DFT-r2SCAN gives Cu3LiS8 in R-3 an average volume per atom of 16.4 Å^3/atom.

PBE0 predicts that Ti2O3F2 in C2/c has an average volume per atom of 11.1 Å^3/atom.